Computed values

Compound & Space group & Functional & Remark & Magnetic moment per atom [μB/atom] \\
\hline
MnNiTi2O6 & R3 & mBJ & not the ground state & 0.7 \\